* rock salt GaN with P on 2.08% of the anion sites, Ga48PN47 supercell, cell shape and volume relaxed to zero stress: r²SCAN+rVV10 (remark: this method missed its lab check) total energy relative to the wurtzite structure 913.9 meV per formula unit
* AlN:Sr,Si (12.5 and 12.5 cat%, respectively), layered hexagonal structure with the layers fixed flat, zero pressure, one Al36Sr6Si6N48 SQS: r2SCAN meta-GGA (remark: not checked against measurements) total energy relative to the wurtzite structure 357.7 meV per formula unit
* Mg+Mo co-substituted GaN in the zinc blende structure (cation site fractions: Mg 6.25%, Mo 2.08%), zero pressure, one Ga44Mg3MoN48 SQS: r2SCAN meta-GGA (remark: not checked against measurements) total energy relative to the wurtzite structure 8.8 meV per formula unit
* AlN:Ga,Lu (16.7 and 16.7 cat%, respectively), layered hexagonal structure with the layers fixed flat, zero pressure, one Al32Ga8Lu8N48 SQS: DFT-LDA (remark: not checked against measurements) total energy relative to the wurtzite structure 200.6 meV per formula unit
* Li+In co-substituted ZnO in the zinc blende structure (cation site fractions: Li 25%, In 25%), zero pressure, one Zn24Li12In12O48 SQS: DFT (PBEsol) (remark: not checked against measurements) total energy relative to the wurtzite structure 32.7 meV per formula unit
* rock salt-type GaN:Cr (25% of cations), zero pressure, one Ga36Cr12N48 SQS: r2SCAN meta-GGA (remark: the same calculation in r2SCAN+rVV10 missed its lab check; a structure has almost no gap, so the k-mesh may be too coarse; an electronic state is unsure) total energy relative to the wurtzite structure 409.7 meV per formula unit
* planar-constrained layered hexagonal phase of AlN with 4.17% of the cations replaced by Si and 4.17% of the anions by C, zero pressure, one Al46Si2C2N46 SQS: HSE06 on r²SCAN+rVV10 geometries (remark: not checked against measurements) total energy relative to the wurtzite structure 243.1 meV per formula unit
* h-BN-like bulk AlN (layers kept flat) with 18.8% of the cations replaced by Be and 6.25% of the N atoms removed for charge compensation, zero pressure, one Al39Be9N45 SQS: DFT-LDA (remark: not checked against measurements) total energy relative to the wurtzite structure 144.3 meV per formula unit
* rock-salt AlN co-doped with 12.5 at.% Be and 12.5 at.% Sn (cation basis), zero pressure, one Al36Be6Sn6N48 SQS: HSE06 on r²SCAN+rVV10 geometries (remark: the same calculation in r2SCAN+rVV10 missed its lab check) total energy relative to the wurtzite structure 385.5 meV per formula unit
* Mg+Ge co-substituted GaN in the zinc blende structure (cation site fractions: Mg 8.33%, Ge 8.33%), zero pressure, one Ga40Mg4Ge4N48 SQS: DFT (PBEsol) (remark: not checked against measurements) total energy relative to the wurtzite structure -2.0 meV per formula unit
* ZnO:Na,Al (25 and 25 cat%, respectively), layered hexagonal structure with the layers fixed flat, zero pressure, one Zn24Na12Al12O48 SQS: DFT-LDA (remark: not checked against measurements) total energy relative to the wurtzite structure 32.5 meV per formula unit
* B3-type ZnO:Y with cation-site occupancies of 8.33% Y and 4.17% compensating vacancies, zero pressure, one Zn42Y4O48 SQS: DFT (PBEsol) (remark: not checked against measurements) total energy relative to the wurtzite structure 7.7 meV per formula unit
* rock salt AlN with Be on 4.17% of the cation sites and Zr on 4.17% of the cation sites, stress-free, one quasi-random Al44Be2Zr2N48 cell: r2SCAN meta-GGA (remark: the same calculation in r2SCAN+rVV10 missed its lab check) total energy relative to the wurtzite structure 344.7 meV per formula unit
* Sr+Sn co-substituted GaN in the zinc blende structure (cation site fractions: Sr 4.17%, Sn 4.17%), zero pressure, one Ga44Sr2Sn2N48 SQS: r2SCAN meta-GGA (remark: not checked against measurements) total energy relative to the wurtzite structure 31.8 meV per formula unit
* zinc blende AlN with B on 8.33% of the cation sites and Y on 8.33% of the cation sites, stress-free, one quasi-random Al40B4Y4N48 cell: DFT (PBEsol) (remark: not checked against measurements) total energy relative to the wurtzite structure 45.5 meV per formula unit
* AlN:Ga,La (12.5 and 12.5 cat%, respectively), layered hexagonal structure with the layers fixed flat, zero pressure, one Al36Ga6La6N48 SQS: HSE06 on r²SCAN+rVV10 geometries (remark: not checked against measurements) total energy relative to the wurtzite structure 304.0 meV per formula unit
* Zn+W co-substituted GaN in the zinc blende structure (cation site fractions: Zn 37.5%, W 12.5%), zero pressure, one Ga24Zn18W6N48 SQS: r2SCAN meta-GGA (remark: not checked against measurements; a structure has almost no gap, so the k-mesh may be too coarse) total energy relative to the wurtzite structure -51.0 meV per formula unit
* AlN:Be,Si (25 and 25 cat%, respectively), layered hexagonal structure with the layers fixed flat, zero pressure, one Al24Be12Si12N48 SQS: DFT-LDA (remark: not checked against measurements) total energy relative to the wurtzite structure 326.4 meV per formula unit
* rock-salt Al0.67Sc0.33N co-doped with 4.17 at.% Mg and 4.17 at.% Hf (cation basis), zero pressure, one Al28Sc16Hf2Mg2N48 SQS: DFT-LDA (remark: the same calculation in r2SCAN+rVV10 missed its lab check) total energy relative to the wurtzite structure -26.9 meV per formula unit